Calculated properties

r2SCAN run on NpCuPO (P4/nmm) finished: Im ε_inter at ħω = 0.5 eV = 7.0, Im ε_inter at ħω = 0.75 eV = 22, Im ε_inter at ħω = 1 eV = 23, Im ε_inter at ħω = 1.25 eV = 26, Im ε_inter at ħω = 1.5 eV = 17, Im ε_inter at ħω = 2 eV = 13
r2SCAN run on GaRuTi (I4mm) finished: Im ε_inter at ħω = 0.5 eV = 28, Im ε_inter at ħω = 0.75 eV = 28, Im ε_inter at ħω = 1 eV = 17, Im ε_inter at ħω = 1.25 eV = 15, Im ε_inter at ħω = 1.5 eV = 21, Im ε_inter at ħω = 2 eV = 19
r2SCAN run on WPd6Pt (Amm2) finished: Im ε_inter at ħω = 3 eV = 21, Im ε_inter at ħω = 5 eV = 6.4
r2SCAN run on Ga2Nb2Sc (P4/mbm) finished: Im ε_inter at ħω = 3 eV = 15, Im ε_inter at ħω = 5 eV = 10
r2SCAN run on YNiIn5 (P4/mmm) finished: Im ε_inter at ħω = 0.5 eV = 41, Im ε_inter at ħω = 0.75 eV = 36, Im ε_inter at ħω = 1 eV = 33, Im ε_inter at ħω = 1.25 eV = 30, Im ε_inter at ħω = 1.5 eV = 30, Im ε_inter at ħω = 2 eV = 29
r2SCAN run on Sc2HfAu3 (Cmmm) finished: Im ε_inter at ħω = 0.5 eV = 63, Im ε_inter at ħω = 0.75 eV = 34, Im ε_inter at ħω = 1 eV = 15, Im ε_inter at ħω = 1.25 eV = 9.6, Im ε_inter at ħω = 1.5 eV = 8.6, Im ε_inter at ħω = 2 eV = 6.8
r2SCAN run on NiCa2As2 (C2/m) finished: Im ε_inter at ħω = 0.5 eV = 13, Im ε_inter at ħω = 0.75 eV = 9.5, Im ε_inter at ħω = 1 eV = 5.9, Im ε_inter at ħω = 1.25 eV = 6.6, Im ε_inter at ħω = 1.5 eV = 11, Im ε_inter at ħω = 2 eV = 12
r2SCAN run on In2Pd3Ca (P63/mmc) finished: Im ε_inter at ħω = 3 eV = 7.7, Im ε_inter at ħω = 5 eV = 4.8
r2SCAN run on MoW4Nb (C2/m) finished: Im ε_inter at ħω = 3 eV = 22, Im ε_inter at ħω = 5 eV = 23
r2SCAN run on Zn4Au8Y (I4/mmm) finished: Im ε_inter at ħω = 0.5 eV = 89, Im ε_inter at ħω = 0.75 eV = 69, Im ε_inter at ħω = 1 eV = 50, Im ε_inter at ħω = 1.25 eV = 39, Im ε_inter at ħω = 1.5 eV = 28, Im ε_inter at ħω = 2 eV = 12
r2SCAN run on SnNi5Ge (P4/mmm) finished: Im ε_inter at ħω = 3 eV = 10, Im ε_inter at ħω = 5 eV = 7.1
r2SCAN run on SnGa2Y2 (P4/mbm) finished: Im ε_inter at ħω = 3 eV = 15, Im ε_inter at ħω = 5 eV = 7.3
r2SCAN run on Ru2Sr2BP2 (C2/m) finished: Im ε_inter at ħω = 3 eV = 9.6, Im ε_inter at ħω = 5 eV = 6.2
r2SCAN run on AuCuTiHf (P4mm) finished: Im ε_inter at ħω = 3 eV = 15, Im ε_inter at ħω = 5 eV = 7.5
r2SCAN run on Pd2Au7 (P-31m) finished: Im ε_inter at ħω = 0.5 eV = 13, Im ε_inter at ħω = 0.75 eV = 20, Im ε_inter at ħω = 1 eV = 16, Im ε_inter at ħω = 1.25 eV = 16, Im ε_inter at ħω = 1.5 eV = 16, Im ε_inter at ħω = 2 eV = 12
r2SCAN run on AgFeZr2 (P4/mmm) finished: Im ε_inter at ħω = 0.5 eV = 76, Im ε_inter at ħω = 0.75 eV = 49, Im ε_inter at ħω = 1 eV = 32, Im ε_inter at ħω = 1.25 eV = 26, Im ε_inter at ħω = 1.5 eV = 18, Im ε_inter at ħω = 2 eV = 17